{"formula": "bare molybdenum(110)", "case": "reaction [C2H5O]* + HfCl4 → Cl* + [C2H5O]HfCl3 at a full inhibitor layer of ethanol (bound by EtOH → C2H5O* + ½ H2; 5.9 per nm²), less one molecule per cell,, 1.54 nm² surface unit cell, gas-phase pressure of 10 Pa", "xc": "transition-state theory on optB88-vdW//r2SCAN+rVV10", "remark": "not checked against measurements; from a constrained structure, not a true saddle; the reference layer relaxed to a lower form; the top may be a constrained point on the way into the layer; with estimated vibrations", "log10 of the reverse rate constant in s⁻¹ (250 °C)": 1.8, "log10 of the reaction probability per collision (250 °C)": -8.2}
{"formula": "dissociative ionization of gas-phase O3 by electron impact to give O2⁺ + O + 2e⁻", "case": "parent molecule: ozone", "xc": "PBE0-D3(BJ)//ωB97X-D3(BJ)", "thermochemical threshold energy at 0 K [eV]": 13.09}